DFT results

Formula & Symmetry & Case & Functional & Remark & Result \\
\hline
hexagonal AuNb$_4$SiC$_2$ & #187 & substitutional phosphorus on the carbon site, 1-in-8 replacement & r²SCAN & - & electronic density of states near the Fermi level (within about 0.4 eV) 0.478 states/eV per atom \\
tetragonal BiSn$_2$In$_9$ & #123 & - & HSE & - & electronic density of states near the Fermi level (within about 0.4 eV) 0.445 states/eV per atom \\
rhombohedral AlZnCuBa & #160 & - & r2SCAN+D3(BJ) & - & electronic density of states near the Fermi level (within about 0.4 eV) 0.523 states/eV per atom \\
trigonal PdTiGe & #157 & substitutional platinum on the titanium site, 1-in-9 replacement & HSE & - & electronic density of states near the Fermi level (within about 0.4 eV) 0.447 states/eV per atom \\
SrAg4Zn & P-6m2 & - & r²SCAN & - & electronic density of states near the Fermi level (within about 0.4 eV) 0.359 states/eV per atom; Voigt–Reuss–Hill shear modulus 25.40 GPa; VRH Young's modulus 67.91 GPa; single-crystal elastic constant C11 100.1 GPa; single-crystal elastic constant C12 43.78 GPa; single-crystal elastic constant C13 56.31 GPa \\
trigonal CuTa$_2$S$_4$ & #156 & substitutional carbon on the sulfur site (site 4 of 4), 1-in-16 replacement & rev-vdW-DF2 & - & electronic density of states near the Fermi level (within about 0.4 eV) 0.438 states/eV per atom \\
Zr6RhSb2 & P31m & neutral Rh interstitial, 27-atom cell & optB88-vdW & - & electronic density of states near the Fermi level (within about 0.4 eV) 0.804 states/eV per atom \\
tetragonal BiPd$_9$Nb$_2$ & #123 & - & r2SCAN-L & - & electronic density of states near the Fermi level (within about 0.4 eV) 0.733 states/eV per atom \\
Ta5As2P3 & P-6m2 & Sb substituting for P (site 2 of 2), 1 in 9 & rVV10 & - & electronic density of states near the Fermi level (within about 0.4 eV) 0.188 states/eV per atom \\
Ti4Al3 & Cmmm & Zn substituting for Al, 1 in 12 & r2SCAN+rVV10 & - & electronic density of states near the Fermi level (within about 0.4 eV) 0.641 states/eV per atom \\
hexagonal Zr$_2$S & #194 & neutral krypton interstitial, 24-atom simulation cell & GGA-PBEsol & - & electronic density of states near the Fermi level (within about 0.4 eV) 0.642 states/eV per atom \\
cubic AlFe$_3$ & #225 & substitutional nickel on the aluminum site, 1-in-8 replacement & r²SCAN & - & electronic density of states near the Fermi level (within about 0.4 eV) 0.741 states/eV per atom; spin polarization near the Fermi level -54.62 %; total magnetization of the cell 61.9 μB; maximum site-projected spin moment 2.815 μB \\
hexagonal AlW$_2$Ti$_2$C$_3$ & #186 & substitutional tantalum on the titanium site (6-fold site), 25% Ta doping & rMS-RPBEl & - & electronic density of states near the Fermi level (within about 0.4 eV) 0.335 states/eV per atom \\
rhombohedral BiSbAs$_2$ & #160 & substitutional tellurium on the arsenic site (next to 3 Sb), 1-in-14 replacement & r²SCAN & - & electronic density of states near the Fermi level (within about 0.4 eV) 0.263 states/eV per atom \\
tetragonal Al$_2$NiTi & #123 & neutral titanium-on-nickel antisite, 32-atom simulation cell & r²SCAN & - & electronic density of states near the Fermi level (within about 0.4 eV) 0.578 states/eV per atom \\
tetragonal IrMg$_2$Si$_2$ & #127 & neutral magnesium vacancy, 40-atom simulation cell & OFR2 & - & electronic density of states near the Fermi level (within about 0.4 eV) 0.246 states/eV per atom \\
monoclinic Ni$_7$IrGeSi$_7$ & #6 & substitutional manganese on the nickel site (site 3 of 7), 7.14% Mn doping & r²SCAN & - & electronic density of states near the Fermi level (within about 0.4 eV) 0.295 states/eV per atom; spin polarization near the Fermi level -9.65 %; total magnetization of the cell 2.199 μB; maximum site-projected spin moment 2.222 μB \\
cubic BiAu$_4$Ba & #216 & - & MS1 & - & electronic density of states near the Fermi level (within about 0.4 eV) 0.322 states/eV per atom \\
tetragonal Ag$_4$Pt & #87 & - & GGA-PBEsol & - & electronic density of states near the Fermi level (within about 0.4 eV) 0.291 states/eV per atom \\
tetragonal Al$_2$GaY & #123 & substitutional silicon on the aluminum site, 1-in-16 replacement & GGA-PBEsol & - & electronic density of states near the Fermi level (within about 0.4 eV) 0.345 states/eV per atom \\
tetragonal SnRh$_5$YP$_2$ & #123 & neutral rhodium-on-tin antisite, 36-atom simulation cell & HSE & - & electronic density of states near the Fermi level (within about 0.4 eV) 0.441 states/eV per atom \\
Ir4Rh6NiPt3 & P1 & - & HISS & - & electronic density of states near the Fermi level (within about 0.4 eV) 0.739 states/eV per atom; mixing enthalpy with respect to C2/m Ir$_2$Rh$_3$Pt$_2$ and C2/m Ir$_2$Rh$_3$Ni$_2$ -4.026 meV/atom \\
tetragonal Al$_2$CuPt$_2$ & #127 & neutral copper vacancy, 30-atom simulation cell & r²SCAN & - & electronic density of states near the Fermi level (within about 0.4 eV) 0.228 states/eV per atom \\
Nb2Ru & Fmmm & - & r2SCAN+D3(BJ)-ATM+SOC & doubtful: the average over energy may be far from the value at the Fermi level itself, and can even change the other way & electronic density of states near the Fermi level (within about 0.4 eV) 0.833 states/eV per atom \\
tetragonal NiIrBaAs$_2$ & #119 & neutral barium vacancy, 25-atom simulation cell & vdW-DF-C09 & - & electronic density of states near the Fermi level (within about 0.4 eV) 0.766 states/eV per atom \\
monoclinic Cu$_4$Au$_2$Pt$_3$ & #12 & neutral copper-on-platinum antisite (next to 3 Au, 6 Cu and 3 Pt), 36-atom simulation cell & GGA-PBEsol & - & electronic density of states near the Fermi level (within about 0.4 eV) 0.453 states/eV per atom \\
Sc3Rh7P4 & C2/m & neutral Rh vacancy (site 2 of 4), 28-atom cell & GGA-PBEsol & doubtful: the average over energy may be far from the value at the Fermi level itself, and can even change the other way & electronic density of states near the Fermi level (within about 0.4 eV) 0.545 states/eV per atom \\
CaY2Pd & P4/mmm & - & optB88-vdW & - & electronic density of states near the Fermi level (within about 0.4 eV) 1.175 states/eV per atom \\
Au2Ag & I4/mmm & Pt substituting for Ag, 1 in 9 & r2SCAN+SOC & doubtful & electronic density of states near the Fermi level (within about 0.4 eV) 0.249 states/eV per atom \\
cubic In$_2$La$_6$NF & #225 & - & HSE03 & - & electronic density of states near the Fermi level (within about 0.4 eV) 0.568 states/eV per atom \\
hexagonal Ru$_2$ZrBa$_3$O$_9$ & #194 & substitutional bismuth on the ruthenium site, 1-in-4 replacement & HISS & - & electronic density of states near the Fermi level (within about 0.4 eV) 0.164 states/eV per atom \\
orthorhombic Ni$_3$Ru$_2$Si$_5$ & #65 & - & HSE & - & electronic density of states near the Fermi level (within about 0.4 eV) 0.230 states/eV per atom \\